- an isolated pair of neutral Lu and Re atoms, lowest electronic state found, head-on collision, by centre-of-mass energy: scalar-relativistic PBE0 (remark: not checked against measurements; lacks spin-orbit coupling, which matters here) classical turning point at 1 eV 1.888 Å, classical turning point at 3 eV 1.791 Å, classical turning point at 10 eV 1.617 Å, classical turning point at 30 eV 1.418 Å, classical turning point at 100 eV 1.184 Å
- amorphous SiO2 with 1.4 free OH per nm², etch step (*O)SiF3 + H2O(g) → *OH + SiF3(OH)(g) (H2O breaking the last Si-O back bond; once the site has reacted with 2 HF), at the Si that starts bonded to F at 1.56, F at 1.57, F at 1.58 and O at 1.59 Å, whose 1.59 Å bond breaks, 1.45 nm² cell: HSE06-D3(BJ)//r2SCAN+rVV10 (remark: not checked against measurements; one patch of a glass that a learned potential made; one site of one small amorphous model; the surface is metastable, as it has a lower form) pre-reaction adsorption energy (negative = favorable) -0.54 eV, reaction energy ΔE_r (free reactants → free products) 0.45 eV, reaction energy from separated reactants to adsorbed products -0.36 eV, desorption energy E_des of the volatile product 0.82 eV
- atomic H adsorbed on Si-terminated tetragonal WSi2(112) precovered with 7.2 N per nm², 1.24 nm² cell: rev-vdW-DF2 (remark: the surface itself rearranges) Bader charge on the adsorbate (net) -0.63 e, change in work function due to adsorption 0.08 eV, highest unscaled harmonic adsorbate frequency ω_max 2083 1/cm
- ceria (CeO2) (space group Fm-3m), substitutional Re on the Ce site: DD-RSH-CAM (remark: this charge state isn't settled) distance between Re and its nearest neighbor O in the +3 charge state 1.73 Å, off-center displacement of Re (charge state +3) 0.05 Å, distance between Re and its nearest neighbor O in the +2 charge state 1.80 Å, off-center displacement of Re (charge state +2) 0.21 Å, distance between Re and its nearest neighbor O in the +1 charge state 1.87 Å, off-center displacement of Re (charge state +1) 0.16 Å
- Ir (space group Fm-3m), free-standing 3.11 nm thick (111) film, 14 atomic layers, with 7.8 F atoms/nm² adsorbed in an ordered layer on the top face: r²SCAN relaxed interlayer spacing d_1,2 (layers numbered from the top) 2.162 Å, relaxed interlayer spacing d_2,3 (layers numbered from the top) 2.225 Å, relaxed interlayer spacing d_3,4 (layers numbered from the top) 2.231 Å
- MgO, substitutional Ag on the Mg site, charge +2, spin 1/2, about D4h symmetry, nucleus: Mg with 6 O at 2.05 to 2.17 Å, 3.03 Å from the atom with the most spin, mean of 8 alike: PBEsol on HSE06 geometries (remark: the sign means little, as η is near 1) C_Q(²⁵Mg) -1.89 MHz
- Ta2AlC (space group P63/mmc), Cl trapped at a vacancy of Al: PBEsol on rescaled r2SCAN geometries (remark: not checked against measurements) base-10 logarithm of the number of vacancies per host atom needed to bind half of the chlorine atoms at 100 °C -36.5, base-10 logarithm of the number of vacancies per host atom needed to bind half of the chlorine atoms at 400 °C -20.6, base-10 logarithm of the number of vacancies per host atom needed to bind half of the chlorine atoms at 800 °C -13.2
- Cl at an interstitial site in a-Ga2O3, at a site where it rests at charge -1 as a chloride ion, with Cl bonded to Ga at 2.63 Å, Fermi level at the conduction band minimum, against ½Cl2: r²SCAN (remark: a learned potential made the glass; not checked against measurements; one site in one model) charged-state formation energy (q = -1) -0.84 eV
- gas-phase dissociative electron attachment e⁻ + BMe2(CH2Ph) → BMe2⁻ + CH2Ph: r2SCAN-D4//ωB97X-D3(BJ) (remark: not checked against measurements) 0 K thermochemical threshold energy 3.67 eV
- SiH3CH3* dissociation to SiH2CH3* + H* over Si-precovered, Si-terminated Mo3Si(110) (8.9 adatoms/nm²), 1.35 nm² cell: RPBE//rev-vdW-DF2 (remark: the barrier may be too low, as DFT didn't follow the whole path; the reactant is unbound in this method, so this means little) forward barrier E_a,fwd, referenced to the adsorbed reactant 0.65 eV
- HfAl2O5 in the amorphous state, one Kr atom: r2SCAN on r2SCAN+rVV10 geometries (remark: not checked against measurements; a learned potential made the glass; in some cells one of the path's saddles is unconfirmed, so the barrier may be too low, or a lower path may be missing) median permeation barrier over 5 cells (highest point on the lowest-barrier path through the glass, relative to the free gas) 7.00 eV
- gaseous AsH2(NH2), name: aminoarsine: G0W0@ωB97X-D3(BJ)//ωB97X-D3(BJ) (remark: not checked against measurements) ionization energy of occupied level 6, counted from the highest, degenerate levels grouped 20.1 eV, ionization energy of occupied level 7, counted from the highest, degenerate levels grouped 27.0 eV